Within r2SCAN+rVV10, BeCdSi2As4 (I-4) is found to have a bulk modulus of 77 GPa.

Within DFT (r2SCAN), MgCdBe2S4 (P21) is found to have a bulk modulus of 76 GPa.